compound  space group  case  method  remark  average electron effective mass [m_0]  experiment
Ti2Si3C5  P3m1  +1% uniaxial strain along [0001]  PBEsol  doubtful  0.94  -
TiSi$_{5}$N$_{8}$  No. 216  -  PBEsol  doubtful  1.43  -
4H-carborundum  -  -1.6% (11$\bar{2}$0) biaxial strain  GFN1-xTB (tight binding)  -  0.54  unstrained SiC (4H, P63mc): electron mass = 0.4 m_e (per valley with 3 valleys, used for Richardson constant on (0001))
Al$_{2}$TaBiO$_{8}$  No. 3  -  PBE  -  0.50  -
LuHgAlC2  P-4m2  -  optB88-vdW  -  0.19  -
ordered Sc$_{0.6}$In$_{0.4}$N  No. 166  -  PBEsol  -  0.59  -
InAlO$_{3}$  No. 155  uniaxial strain ε = +2.25% along [1$\bar{1}$00]  LDA  -  0.26  -
CsRbSc$_{2}$Se$_{4}$  No. 12  -  LDA  doubtful  0.63  -
ordered Sn$_{0.625}$Ge$_{0.375}$O  No. 8  under 0.5 GPa  LDA  -  0.35  -
GaBP$_{2}$  No. 115  -  PBEsol  doubtful: the gap is so narrow that the bands may be inverted  0.25  -
zinc metasilicate (ZnSiO$_{3}$)  No. 155  -  r2SCAN  -  0.33  -
Ag2PbSnSe4  I-4  -  PBE+D3  -  0.40  -
HgSbSe$_{2}$S  -  2D form  PBEsol  -  0.14  -
Sr$_{2}$CaMoO$_{6}$  No. 225  under 2 GPa  PBEsol  -  0.81  -
kalsilite (KAlSiO4)  P63  -3% biaxial strain in the (11-20) plane, other dimensions held  PBEsol  -  0.49  -
Sn$_{2}$Ge$_{2}$Se$_{3}$Te  No. 6  uniaxial strain ε = +0.8% along [010]  GLLB-SC  -  0.22  -